Formula; Symmetry; System; Method; Remark; Result; expt.
SrIrGe3; Fmm2; -; optB88-vdW; -; density of states within about 0.4 eV of the Fermi energy 0.385 states/eV per atom; -
intermetallic Sc₃HgGa₂; P4/mmm, no. 123; -; HSE06; -; "c33 103.9 GPa; c44 70.81 GPa; ν (Hill average) 0.286; longitudinal wave velocity of the polycrystalline aggregate 4.583 km/s; polycrystalline transverse sound velocity 2.508 km/s; Debye temperature ΘD from the average sound velocity 308.2 K"; -
AlB₄N₅; R3m, no. 160; -; PBEsol+D4; -; mean atomic volume 6.7 Å³/atom; -
Ga4PAsSb2; R3m; -; r²SCAN; -; mean atomic volume 25.1 Å³/atom; -
copper cobalt phosphide (CuCoP); P4/nmm, no. 129; -; SOGGA; -; mean atomic volume 11.4 Å³/atom; -
lanthanum scandium indium oxide (La₂ScInO₆); R3̄, no. 148; -; CAM-B3LYP; without LO-TO splitting; highest-frequency Γ mode without LO–TO splitting 689 cm-1; -
MgZnO2; Cmmm; +1.5% biaxial strain in the (001) plane; LDA; -; calculated electronic band gap 1.95 eV; Mg0.5Zn0.5O (alloy): band gap 4.5 eV (film)
GaPS₂Se₂; C2, no. 5; -; r²SCAN+D3(BJ); -; "lowest zone-centre optic mode frequency (negative when imaginary) 63.88 cm-1; mean clamped-ion dielectric constant 5.973; directionally averaged long-wavelength refractive index 2.444"; -
barium palladium phosphide (BaPd₂P₄); I4/mmm, no. 139; -; r²SCAN; -; mean atomic volume 20.0 Å³/atom; -
InGa₄As₄Bi; Imm2, no. 44; -; r²SCAN; without LO-TO splitting; highest-frequency Γ mode without LO–TO splitting 257 cm-1; -
intermetallic Ti₃Mo₂; R3̄m, no. 166; -; HISS; -; "c33 337.9 GPa; c44 74.35 GPa; ν (Hill average) 0.323; longitudinal wave velocity of the polycrystalline aggregate 6.297 km/s; polycrystalline transverse sound velocity 3.217 km/s; Debye temperature ΘD from the average sound velocity 424.8 K"; Ti0.6Mo0.4 (alloy, bcc (β), Im-3m): Debye temperature 365 K (calorimetric, low-temperature specific heat)
Hf₂N₂S; Immm, no. 71; -; r²SCAN; -; formation energy per atom -2.04 eV/atom; -